Formula & Symmetry & Theory & Result \\
\hline
samarium iridium oxide Sm$_6$IrO$_{12}$ & R-3 & DFT (r2SCAN) & formation energy -3.16 eV/atom \\
GeSb$_4$Se$_3$Y$_8$ & R-3m & r2SCAN+rVV10 & interband ε2 (3 eV) 9.2; interband ε2 (5 eV) 9.1 \\
hafnium tantalum silicide HfTa$_3$Si$_2$ & Fmm2 & DFT (r2SCAN) & elastic constant (C44) 96.1 GPa; elastic constant (C55) 158 GPa; elastic constant (C66) 159 GPa \\
ZrPdPtZn intermetallic & I-4m2 & DFT (r2SCAN) & shear modulus 49.3 GPa; Young's modulus 135 GPa; Poisson ratio 0.37; density 11.8 g/cm³; hydrostatic bulk modulus 172 GPa; universal anisotropy index 1.8 \\
Mg$_3$RuPd$_2$In$_3$ intermetallic & P-62m & DFT (r2SCAN) & absorption of a small sphere in water (400 to 700 nm) 20 μm²/μm³; absorption of a small sphere in water (700 to 1350 nm) 4.9 μm²/μm³ \\
vanadium antimonide V$_5$Sb$_4$ & I4/m & DFT (r2SCAN) & volume 20.5 Å³/atom \\
Ba$_2$Pt$_5$Cu$_5$ intermetallic & Pmmm & DFT (r2SCAN) & colour CIELAB (L*) 81; colour CIELAB (a*) 0.00; colour CIELAB (b*) 2; colour CIELAB (C*) 2 \\
potassium thallium indium chloride KTlIn$_2$Cl$_4$ & P2/m & hybrid DFT (HSE06) & calculated least direct gap 2.53 eV; calculated band gap with spin-orbit coupling 2.39 eV; calculated least direct gap with spin-orbit coupling 2.39 eV \\